Calculated properties

| formula | symmetry | case | functional | cell volume per atom [Å³/atom] |
|---|---|---|---|---|
| Sc3Hf2N4 | R-3m | +1% uniaxial strain along [0001] | DFT-HSE06 | 13.0 |